1. AlSc2YN4 [I4/mmm, no. 139], ε_[001] = -1.2%, uniaxial: PBE unit-cell edge length a 4.629 Å, c lattice constant 8.726 Å, mass density 4.651 g/cm^3, avg. NN distance rNN 2.131 Å, minimum first-shell distance around Y 2.314 Å, distance from yttrium to the furthest atom in its first coordination sphere 2.360 Å
2. Sn2YKO6 [P4/mmm, no. 123]: PBE unit-cell edge length a 4.059 Å, c lattice constant 8.192 Å, mass density 5.678 g/cm^3, avg. NN distance rNN 2.194 Å